Calculations on In2SSe (No. 156) (P3m1-ordered, unlike-pair fraction 33%) with PET-OMat-S+D3(BJ) (machine-learned potential) yield an energy relative to the P-6m2 order with 33% unlike pairs of 0.372 meV/atom.